DFT results

Formula & System & Method & Remark & Arrhenius activation energy E_a,des for desorption of the intact molecule, T = 250 °C [eV] & lg(k_des/s⁻¹), molecular desorption, T = 150 °C & lg(k_des/s⁻¹), molecular desorption, T = 250 °C & lg(k_des/s⁻¹), molecular desorption, T = 350 °C & lg(k_des/s⁻¹), molecular desorption, T = 450 °C \\
\hline
amorphous SiO2 with 4.1 OH per nm² & TiI4 adsorbed, 1.45 nm² cell & transition-state theory on ωB97M-V//r2SCAN+rVV10 & not checked against measurements; one patch of a glass that a learned potential made; the slab has a lower form & 0.82 & 8.5 & 10.4 & 11.7 & 12.5 \\